We ran G0W0 from r2SCAN (with r2SCAN's spin-orbit coupling added) on Hf3SnO8 (space group Immm) and found that its computed G0W0+SOC direct band gap is 5.01 eV and its computed offset of the smallest direct gap above the band gap in G0W0 with SOC is 0.00 eV. We ran DFT-r2SCAN on AuCs8In8Tl3 (space group R-3c, no. 167) and found that its net spin moment is 0.0 μB/atom.